According to DFT-r2SCAN, Ba2SrTeO6 (space group R-3) has a calculated density of 6.12 g/cm3, a signed distance to the hull of all other phases (positive above) of -45 meV per atom and a cohesive energy of 5.08 eV/atom.